Simulation summary

LDA run on MnFePtNi in #47, -2.4% equibiaxial strain in (001) finished: maximum first-shell bond length around platinum = 2.563 Å, strain along the (001) plane normal = 2.336 %
PBEsol run on NiPtAg6Cu8 in #6, +1.2% equibiaxial strain in (010) finished: maximum first-shell bond length around platinum = 2.820 Å, strain along the (010) plane normal = -0.968 %
LDA run on Pt2NiAg2Cu7 in #25 finished: maximum first-shell bond length around platinum = 2.706 Å
r2SCAN run on PtNiGeSi in #11, -1.5% axial strain in the [010] direction finished: maximum first-shell bond length around platinum = 2.904 Å, average Poisson strain = 0.535 %
PBEsol run on PtCu3Al8 in C222, +1.5% biaxial strain in the (001) plane finished: maximum first-shell bond length around platinum = 2.612 Å, strain along the (001) plane normal = -1.527 %
PBE run on orthorhombic PtGe, -2% axial strain in the [010] direction finished: maximum first-shell bond length around platinum = 3.024 Å, average Poisson strain = 0.769 %
PBE run on Pt5Pd2NiSi8 in Pm, -1.2% uniaxial strain along [010] finished: maximum first-shell bond length around platinum = 2.946 Å, average Poisson strain = 0.429 %
PBE run on Pt2GeSi in #11, +1% equibiaxial strain in (010) finished: maximum first-shell bond length around platinum = 3.189 Å, strain along the (010) plane normal = -1.114 %
rev-vdW-DF2 run on Sn3PtSe8 in C2/m, +0.5% biaxial strain in the (001) plane finished: maximum first-shell bond length around platinum = 2.539 Å, strain along the (001) plane normal = -0.236 %
PBEsol run on CoPt2Ni in #65, -0.75% equibiaxial strain in (100) (remark: not the ground state) finished: maximum first-shell bond length around platinum = 2.695 Å, strain along the (100) plane normal = 0.635 %
PBEsol run on PtPdSnSi in #26 finished: maximum first-shell bond length around platinum = 2.951 Å
PBE run on PtSi2C2Sn in #44, +1% axial strain in the [100] direction finished: maximum first-shell bond length around platinum = 2.388 Å, average Poisson strain = -0.160 %